Simulation summary

r2SCAN+rVV10 predicts that Sc,H-codoped monoclinic HfO2 (P21/c) with Sc on 3.12% of cation sites and H on 1.56% of anion sites (stress-free, Hf31ScO63H SQS supercell, one configuration) (remark: not checked against measurements) has a Hill bulk modulus of 196 GPa and a Hill shear modulus of 103 GPa. r2SCAN+rVV10 predicts that monoclinic (P21/c) ZrO2 with Gd on 12.5% of the cation sites, Ge on 6.25% of the cation sites and compensating vacancies on 3.12% of the O sites (stress-free, one quasi-random Zr26Gd4Ge2O62 cell) (remark: not checked against measurements) has a Hill bulk modulus of 182 GPa and a Hill shear modulus of 77 GPa. r2SCAN+rVV10 gives Sc/Ta co-doped tetragonal ZrO2 (P42/nmc) with 12.5% Sc and 12.5% Ta on the cation sites (stress-free, Zr24Sc4Ta4O64 SQS supercell, one configuration) (remark: not checked against measurements) a Hill bulk modulus of 174 GPa and a Hill shear modulus of 53 GPa. DFT (r2SCAN) gives zinc-doped HfO2 in the polar Pca2_1 phase, Zn on 9.38% of cation sites with compensating V_O on 4.69% of O sites (stress-free, Hf29Zn3O61 SQS supercell, one configuration) (remark: not checked against measurements) a Hill bulk modulus of 199 GPa and a Hill shear modulus of 91 GPa.